1. CdI₂ [R-3m], nanosheet, 1 ML: r²SCAN+D3(BJ) computed band-gap energy 2.93 eV [expt.: bulk CdI2 (phase not stated): band gap = 3.48 eV]
2. Hf₂Co₂Au (1 0 0) surface [P4/mbm], d_slab = 3.5 Å: HLE17 computed band-gap energy 0.00 eV
3. CuAu₅Sn₄, (110)-oriented film, roughly 12 angstroms thick: HSE06 computed band-gap energy 0.00 eV
4. Hf2Mn3Ge4 [Fmmm]: PBEsol+DMFT computed band-gap energy 0.00 eV
5. BiGaSe₃ (0 1 0) surface [P2₁/m], d_slab = 11.7 Å: HSE06 (remark: doubtful: the cells may differ in a second way, such as a distortion that only some of them made, so their differences needn't come from the stated change) computed band-gap energy 1.85 eV
6. KY₂MnO₅ [Immm]: r²SCAN computed band-gap energy 0.00 eV
7. ZrCoNiZn [I-4m2]: BEEF-vdW computed band-gap energy 0.00 eV
8. Zr2Ta3Ge4 [P21/c]: HSE06 computed band-gap energy 0.00 eV
9. ScInSnF6 [P3], sheet, 2 layers: v2-sregTM computed band-gap energy 2.56 eV
10. LaNi₂BiAs (1 0 0) surface [P4/nmm], d_slab = 8.8 Å: HSE06 computed band-gap energy 0.00 eV
11. TaSn₂S₄Se₂ [Cm], nanosheet, 1 ML: HSE06+D3(BJ) computed band-gap energy 0.00 eV
12. Pt₅Ge₂ (1 0 0) surface [C2/c], d_slab = 10.7 Å: r²SCAN computed band-gap energy 0.00 eV
13. LaY₃In₂ (1 1 0) surface [Pmc2₁], d_slab = 14.0 Å: r²SCAN computed band-gap energy 0.00 eV
14. OsTlO₃ (11-20) surface [R-3], d_slab = 5.4 Å: r²SCAN (remark: doubtful: the gap is so narrow that the bands may be crossed or inverted) computed band-gap energy 0.12 eV
15. LaIrAl₃, (100)-oriented film, roughly 9 Å in thickness, outermost Al sites occupied by Ga: PBEsol computed band-gap energy 0.00 eV
16. Ir₂Si [Pnma]: HSE06 computed band-gap energy 0.00 eV
17. RhSn₄ (1 1 0) surface [I4₁/acd], d_slab = 6.6 Å: HSE03 computed band-gap energy 0.00 eV
18. Ir₃Rh₃Al₈ [Pm]: PBEsol+DMFT computed band-gap energy 0.00 eV
19. ScZr₅Rh₆ (0 1 0) surface [Cmmm], d_slab = 6.9 Å: HSEsol computed band-gap energy 0.00 eV
20. Fr₂RbLuF₆ (1 1 0) surface [Fm-3m], d_slab = 13.6 Å: HSE06 computed band-gap energy 6.95 eV
21. La₃Rh₂AgIn₃ (10-10) surface [P-62m], d_slab = 6.5 Å: r²SCAN computed band-gap energy 0.00 eV
22. Hf2Ti4In2C [I4/mmm], (101) surface, 9.8 Å film: vdW-DF3-opt2 computed band-gap energy 0.00 eV
23. NiCuAl₄ (10-10) surface [P-3m1], d_slab = 7.3 Å: PBEsol computed band-gap energy 0.00 eV
24. PtPd₅ [C2/m]: r²SCAN computed band-gap energy 0.00 eV
25. Ca₂PtO₄ (1 0 0) surface [Pbam], d_slab = 5.7 Å: r²SCAN computed band-gap energy 0.61 eV
26. CoVS₃ (1 0 0) surface [P2₁/m], d_slab = 5.8 Å: HSE06 computed band-gap energy 0.00 eV
27. WPd₁₂ (0 0 1) surface [Im-3], d_slab = 7.3 Å: HSE06 computed band-gap energy 0.00 eV
28. scheelite SrWO₄ [I4₁/a]: HISS computed band-gap energy 6.97 eV
29. ZrAlNb₂C₃ [Cm]: HSE06 computed band-gap energy 0.00 eV
30. MgZn₃SSe₃ (11-20) surface [P3m1], d_slab = 6.0 Å: r²SCAN computed band-gap energy 3.03 eV
31. AuInSTe [Cm]: HSE06 computed band-gap energy 0.00 eV
32. SnAsTe3 [R3m]: r²SCAN+rVV10 computed band-gap energy 0.00 eV